{"compound": "dried non-crystalline SiO₂ with strained, surface-exposed Si and free OH at an areal density of 1.4 nm⁻²", "system": "C atom (in C2H5O; bonded to 2 H, O and C) of reacted Si(OEt)4 (split into C6H15O3Si (on O) and C2H5O (on Si)), adsorbate coverage of 0.69 per nm²", "method": "r2SCAN on r2SCAN+rVV10 geometries", "remark": "one small patch, and a learned potential made the glass; the surface is metastable, as it has a lower form; other products may be lower", "Bader charge of C (ground state) [e]": 0.51, "Bader charge of C (with the core hole, counting its charge) [e]": -0.54, "adsorbate's gain of Bader electrons with the core hole (which overstates the charge transfer)": 0.10}
{"compound": "bare (0001)-oriented ruthenium surface", "system": "C atom (in C4H11OSi; bonded to 3 H and Si, and to Ru of the surface) of reacted SiMe3(OEt) (split into C4H11OSi (on Ru) and CH3 (on Ru)), adsorbate coverage of 0.99 per nm²", "method": "r2SCAN on r2SCAN+rVV10 geometries", "remark": "other products may be lower", "Bader charge of C (ground state) [e]": -0.76, "Bader charge of C (with the core hole, counting its charge) [e]": -1.37, "adsorbate's gain of Bader electrons with the core hole (which overstates the charge transfer)": 0.63}